Task: estimate the PET-OMat-S (machine-learned potential) result for the (10-10) Pt3Bi4Te2 surface (No. 157) (18.3 Å thick).
Answer: surface formation energy 0.5 J m⁻²

Q: What does PBEsol give for the (100) NbRhNi surface (No. 38) (17.3 Å thick)?
A: The E_vac − EF is 4.5 eV.

Task: estimate the PBEsol result for a neutral vacancy on the Cu sublattice (VCu) (5-fold site) in RuCu2O5 (No. 12) (relative to the pure elements, supercell of 32 atoms).
Answer: defect formation enthalpy ΔHf 1.2 eV

Task: estimate the r2SCAN result for a neutral vacancy on the Cu sublattice (VCu) (6-fold site) in MgCu2O4 (No. 74) (periodic cell with 28 atoms) (remark: doubtful).
Answer: average outward displacement of the defect's nearest neighbors 0.264 Å and maximum displacement of a host atom from its unrelaxed position 0.442 Å

Q: What does WC give for Nb2Ru3In (No. 123)?
A: The D(E) averaged from about 0.2 eV below to about 0.2 eV above EF is 0.844 states/eV per atom.

Task: estimate the r2SCAN result for a substitutional Ru impurity at the Ti site (RuTi) in NiAs-type titanium monosulfide (on 1 of 18 sublattice sites).
Answer: substitution energy E_sub 2.8 eV

Q: What does r2SCAN give for the (100) CaPdAuAg surface (No. 119) (8.3 Å thick)?
A: The D(E) averaged from about 0.2 eV below to about 0.2 eV above EF is 0.413 states/eV per atom.

Task: estimate the HSE06 result for Zn substituting for Mg (site 1 of 2) in Mg3Pt12Au (P4/mmm) (1 in 6).
Answer: substitution energy E_sub 1.0 eV

Measurements on ScMnO3 (hexagonal, P63cm) find an ordered moment of 4 μB (for Mn, 4.2 K, approximate).
Task: estimate the r2SCAN result for ScMnO3 (No. 14) (remark: not the ground state).
Answer: maximum spin magnetic moment on a single atom 3.441 μB

Q: What does r2SCAN give for a substitutional Ni impurity at the Co site (NiCo) (site 1 of 2) in MgCo3O6 (No. 12) (on 1 of 9 sublattice sites)?
A: The unit cell dimension a is 4.826 Å, the unit cell dimension b is 8.339 Å, the unit-cell edge length c is 5.080 Å, the average bond length at the dopant site (6 nearest neighbors) is 1.876 Å and the change in cell volume per atom is 0.115 %.

Q: What does r2SCAN give for a neutral vacancy on the Pt sublattice (VPt) (site 3 of 4) in Ti2Pt9In (No. 123) (relative to the pure elements, supercell of 24 atoms)?
A: The defect formation enthalpy ΔHf is 2.1 eV.

Q: What does r2SCAN+rVV10 give for the (100) MnPdNiGa surface (No. 119) (3.8 Å thick)?
A: The net magnetic moment μ is 1.1 μ_B/atom.

Q: What does r2SCAN+SOC give for Sc substituting for Nb in rock-salt NbC (Fm-3m) (1 in 16) (remark: doubtful)?
A: The substitution energy E_sub is -0.7 eV.

Q: What does PBEsol give for K substituting for Sr (site 3 of 3) in Sr3Sc4O9 (R3) (1 in 6)?
A: The total magnetization of the cell is 0.963 μB and the maximum spin magnetic moment on a single atom is 0.203 μB.

As measured, La2Sn2O7 (Fd-3m) has a band gap of 4.5 eV (pyrochlore).
Task: estimate the PBEsol result for lanthanum stannate (La2Sn2O7) (No. 227).
Answer: calculated largest energy gap near the Fermi level 2.845 eV and calculated E_LUMO − E_HOMO 2.845 eV

Q: What does PBEsol+D3(BJ) give for a substitutional Sb impurity at the S site (SbS) in Cd2HgSTe2 (No. 119) (on 1 of 5 sublattice sites)?
A: The total magnetization of the cell is 0.903 μB and the maximum spin magnetic moment on a single atom is 0.162 μB.